Calculated properties

With HSE06, we obtain for substitutional Co on the Sn site in tin sulfide (SnS₂) (Fd-3m) an ε(2+/0) − E_v of 0.43 eV, an E_c − ε(2+/0) of 1.64 eV, an acceptor ionization energy (0/1−) of 0.80 eV and an E_c − ε(0/1−) of 1.28 eV. Calculations on a native Te interstitial in wurtzite CdTe with HSE06 yield an ε(2+/1+) − E_v of 0.06 eV, an E_c − ε(2+/1+) of 1.55 eV, an ε(1+/0) − E_v of 0.39 eV and a donor ionization energy (1+/0) of 1.22 eV. With r2SCAN+U, we obtain for the (001) surface plane of silver chromium fluoride (AgCrF₄) (P2₁/c) (F termination above F and AgCr, from the bulk band edges) an ionization potential of 6.33 eV. Calculations on the (110) surface of Cu2HgSiTe3Se (Cm) (ending in half a plane of Hg over Te, Cu and Te, from the bulk band edges) with HSE06 yield an E_vac − E_CBM of 4.32 eV. Measurements on SiC (4H, P63mc) find a defect level below the conduction band of 66.8 meV (for As, donor, hexagonal site) and a defect level below the conduction band of 127 meV, or 0.127 eV (for As, donor, cubic site). Calculations on As on Si's site in 27R-SiC (R3m) (site 3a at 0 0 0.3) with HSE06 yield an ε(1+/0) − E_v of 2.86 eV and a donor ionization energy (1+/0) of 0.06 eV. With r2SCAN, we obtain for the (100) Sr₃AlO₄F surface (I4/mcm) (Sr termination above 2 O) (remark: The ionisation energy lies outside the usual range, so it may be wrong; The electron affinity lies outside the usual range, so it may be wrong) a scalar surface stress ½ Tr f (positive if tensile) of 0.8 N/m. With r2SCAN, we obtain for a self-trapped electron in RuSbS (P21/c) (remark: no self-trapped carrier was found) a polaron self-trapping energy of 0.00 eV. With r2SCAN, we obtain for the (101) ordered Hf₀.₂Zr₀.₈Zn surface (P4/mmm) (ZrZn termination above ZrZn and HfZn) a surface energy σ of 2.04 J m-2. Calculations on the (001) SmBO₃ surface (P-1) (2 O termination above Sm) with r2SCAN yield a surface energy σ of 0.77 J m-2. Calculations on substitutional Se on the S site in indium sulfide (InS) (Pnnm) (in the growth that favours it most) with r2SCAN with HSE06 band edges yield a formation energy at the VBM for charge state +2 of 0.09 eV and a formation energy at the VBM for charge state 0 of 0.15 eV. With r2SCAN, we obtain for the neutral Al vacancy in Au-Al compound AuAl (P2₁/m) (site 2e at 0.55 0.25 0.32, Al-rich) a formation enthalpy of 1.09 eV. Calculations on Mg on Lu's site in Lu3Ga5O12 (Ia-3d) with r2SCAN with HSE06 band edges (remark: further charges may be stable) yield an acceptor ionization energy (0/1−) of 1.25 eV and an E_c − ε(0/1−) of 3.96 eV. With CCSD(T) embedded in RPA+, we obtain for interstitial Si (Siᵢ) diffusion in gallium phosphide (GaP) (zinc-blende, q = 0) (remark: The region's orbitals weren't clearly set apart from the rest in both structures, so the two regions may not be alike) a ΔE_m for three-dimensional migration of 0.94 eV. With HSE06, we obtain for substitutional N on the O site in alpha-Al₂O₃ (remark: shallow levels aren't counted) a lower limit of the stable charge-state range of -1 e. Calculations on the (0001) surface plane of La-Pt-Zn compound LaPt₂Zn₃ (P6/mmm) (half a plane of Zn termination above LaPt₂) with r2SCAN yield a surface energy σ of 1.42 J m-2. Calculations on Zn on Si's site in zinc-blende GeSi (F-43m) with r2SCAN with HSE06 band edges (remark: further charges may be stable) yield an unpaired-spin count for q = 0 of 0.00, an unpaired-spin count for q = -1 of 1 and an unpaired-spin count for q = -2 of 0.00. With HSE06, we obtain for substitutional F on the Se site in AgGaTeSe (Cc) an ε(1+/1−) − E_v of 0.91 eV and an E_c − ε(1+/1−) of 0.38 eV. With r2SCAN with HSE06 band edges, we obtain for substitutional Cl on the O site in orthorhombic Bi₂SiO₅ (Cmc2₁) (site 8b at 0.25 0.49 0.22) (remark: further charges may be stable) a photoluminescence linewidth at room temperature for recombination of a valence-band hole with the defect in charge state 0 of 0.63 eV. Calculations on the (101) surface plane of potassium nickel oxide (K₂NiO₂) (I4/mmm) (K termination above O) with r2SCAN+U yield a surface energy σ of 0.43 J m-2. Calculations on the (110) surface plane of neodymium osmium boride (NdOs₄B₄) (P4₂/n) (half a plane of Nd termination above B) with r2SCAN yield a surface energy σ of 2.29 J m-2. With HSE06, we obtain for the Rh vacancy in titanium rhodium iridium arsenide (Ti₂RhIrAs₂) (Pm) (site 1a at 0.19 0 0.56) (remark: further charges may be stable) an ε(1+/0) − E_v of 0.99 eV, a donor ionization energy (1+/0) of 0.73 eV, an acceptor ionization energy (0/1−) of 1.01 eV and an E_c − ε(0/1−) of 0.71 eV. Calculations on substitutional Co on the Li site in Li₂SrGeS₄ (I-42m) (in the growth that favours it most) with r2SCAN with HSE06 band edges yield a formation energy at the VBM for charge state +2 of -1.18 eV, a formation energy at the VBM for charge state +1 of -1.14 eV, a formation energy at the VBM for charge state 0 of 0.70 eV, a formation energy at the VBM for charge state -1 of 4.46 eV and a formation energy at the VBM for charge state -2 of 7.40 eV. With r2SCAN with HSE06 band edges, we obtain for the H interstitial in mercury phosphide (HgP₂) (Pna2₁) (in the growth that favours it most) a defect formation energy with E_F halfway between the VBM and CBM of 1.36 eV. With r2SCAN, we obtain for an isolated Nb solute atom in Cu-Sn compound Cu₃Sn (P6₃/mmc) (remark: it replaces Cu; with a chemical potential of 0.0 eV for the replaced atom) a dissolution energy from the elemental solute of 0.84 eV. With r2SCAN, we obtain for the (010) Cu₃Co(PO₄)₄ surface (Pm) (2 O termination above CuCoP₂O₄) a WF of 8.23 eV. Calculations on the (10-10) NiAs-type VP surface (P6₃/mmc) (P termination above 2 V) with r2SCAN yield a scalar surface stress ½ Tr f (positive if tensile) of 0.4 N/m. Calculations on the Mg–Ga complex (Mg_Hf–Ga_Hf) in ordered Hf₀.₅Zr₀.₅O₂ (Pc) (an ordered alloy) with HSE06 (remark: some electrons of Ga_Hf–Mg_Hf(-5) may be the host's own; Ga_Hf–Mg_Hf(-5) may not be converged; the host may rearrange around Ga_Hf–Mg_Hf(-5)) yield an ε(3−/5−) − E_v of 5.52 eV and an E_c − ε(3−/5−) of 0.07 eV. Calculations on the O vacancy in C₁₀H₁₂CdN₄O₄ (P-1) (site 2i at 0.13 0.29 0.89) with HSE06 yield an ε(2+/0) − E_v of 1.78 eV, an E_c − ε(2+/0) of 3.15 eV, an acceptor ionization energy (0/1−) of 4.38 eV and an E_c − ε(0/1−) of 0.56 eV. Calculations on the (100) B₂AsP surface (P-4m2) (BAs termination above BP, from the bulk band edges) with r2SCAN yield an E_vac − E_CBM of 4.06 eV. Calculations on the (112) surface of CdSO4 (Cmcm) (ending in O over O and O, from the bulk band edges) with r2SCAN yield an E_vac − E_CBM of 4.36 eV. With r2SCAN with HSE06 band edges, we obtain for substitutional Mg on the Ga site in BaGa(BO₃)F₂ (P6₃/m) (in the growth that favours it most) (remark: further charges may be stable) a formation energy at the VBM for charge state 0 of 1.60 eV and a formation energy at the VBM for charge state -1 of 3.73 eV. With r2SCAN with HSE06 band edges, we obtain for Na vacancy in NaBa4Sb3O12 (Im-3m) (remark: further charges may be stable) an unpaired-spin count for q = 0 of 1 and an unpaired-spin count for q = -1 of 0.00.